crystal, space group, method, Hill shear modulus [GPa], Young's modulus (Voigt–Reuss–Hill average) [GPa], maximum phonon frequency at Γ (simulation cell) [cm^-1], relative energy vs. the C2 ordering with 50% heteroatomic pairs [meV/atom], Hill-averaged Poisson ratio, longitudinal sound velocity vl (polycrystalline) [km/s]
Hg2Ge2PAs3, P1, SevenNet-l3i5 (machine-learned potential), 18.53, 50.30, 314.6, 1.647, 0.357, 3.591